Task: estimate the r2SCAN result for NiSc2Si2 in C2/m.
Answer: rigidity modulus 77 GPa and Young's modulus (Y) 191 GPa

Q: What does r2SCAN give for Be2CuIr in Fm-3m?
A: The rigidity modulus is 79 GPa and the Young's modulus (Y) is 211 GPa.